Calculated properties

Crystal; Symmetry; System; Theory; Result
Ba3CaIr2O9; P-3m1; neutral O vacancy, O-rich; r2SCAN; formation energy 2.9 eV
GaPt3La2Si4; P-4m2; (100) facet; r2SCAN; surface energy 1.2 J/m2